DFT results

We ran rev-vdW-DF2 on Ru(C6H6)(chd) adsorbed on Ru(10-11) (chd: 1,3-cyclohexadiene) and found that its ZPE change on adsorption is -0.06 eV, its adsorbate net charge from Bader charge analysis is -0.10 e, its work-function difference between the surface with and without the adsorbate, one adsorbate per 1.59 nm² is -1.15 eV and its highest harmonic vibrational frequency of the adsorbate is 3078 1/cm.
We ran rev-vdW-DF2 on Al(Me-amd)(CH₃)₂ on Al₃Sc(111) terminated by both Al and Sc (Me-amd: N,N'-dimethylacetamidinate) and found that its ZPE change on adsorption is 0.06 eV, its adsorbate net charge from Bader charge analysis is -0.67 e, its work-function difference between the surface with and without the adsorbate, one adsorbate per 1.16 nm² is -0.83 eV and its highest harmonic vibrational frequency of the adsorbate is 3085 1/cm.
We ran rev-vdW-DF2 on tmeda adsorbed on Ni/Si-terminated NiSi(111) (tmeda: tetramethylethylenediamine) and found that its ZPE change on adsorption is 0.1 eV, its adsorbate net charge from Bader charge analysis is -0.02 e, its work-function difference between the surface with and without the adsorbate, one adsorbate per 1.16 nm² is -1.91 eV and its highest harmonic vibrational frequency of the adsorbate is 3032 1/cm.
We ran rev-vdW-DF2 on Mo(110) with adsorbed HCHO and found that its ZPE change on adsorption is 0.04 eV, its adsorbate net charge from Bader charge analysis is -0.99 e, its work-function difference between the surface with and without the adsorbate, one adsorbate per 1.12 nm² is -0.18 eV and its highest harmonic vibrational frequency of the adsorbate is 2937 1/cm.
When CO2 adsorbed on Si-terminated tetragonal MoSi2(112) is calculated with rev-vdW-DF2, the ZPE change on adsorption is 0 eV, the adsorbate net charge from Bader charge analysis is -1.46 e, the work-function difference between the surface with and without the adsorbate, one adsorbate per 1.24 nm² is 0.28 eV and the highest harmonic vibrational frequency of the adsorbate is 1294 1/cm.
When C₆H₆/C49-TiSi₂(021) (Si-terminated, a < c < b) is calculated with rev-vdW-DF2, the ZPE change on adsorption is 0.02 eV, the adsorbate net charge from Bader charge analysis is 0.03 e, the work-function difference between the surface with and without the adsorbate, one adsorbate per 1.36 nm² is -0.30 eV and the highest harmonic vibrational frequency of the adsorbate is 3098 1/cm.
When CH3NH2 adsorbed on Ir(111) is calculated with rev-vdW-DF2, the ZPE change on adsorption is 0.1 eV, the adsorbate net charge from Bader charge analysis is 0.23 e, the work-function difference between the surface with and without the adsorbate, one adsorbate per 1.03 nm² is -1.13 eV and the highest harmonic vibrational frequency of the adsorbate is 3378 1/cm.
When Rh(111) with adsorbed RhF₆ is calculated with rev-vdW-DF2, the ZPE change on adsorption is -0.02 eV, the adsorbate net charge from Bader charge analysis is -1.28 e, the work-function difference between the surface with and without the adsorbate, one adsorbate per 1.01 nm² is 2.18 eV and the highest harmonic vibrational frequency of the adsorbate is 633 1/cm.